baddeleyite (ZrO2), interstitial carbon atom, charge +1, spin 1/2, about C1 symmetry, nucleus: Zr with 7 O at 2.08 to 2.24 Å and 1 C at 2.39 Å, 2.39 Å from the atom with the most spin by r2SCAN on HSE06 geometries (remark: this charge is never the stable one) => quadrupole coupling eQVzz/h of ⁹¹Zr 32.0 MHz, net spin on the atom (in its Voronoi cell) 0.111 electrons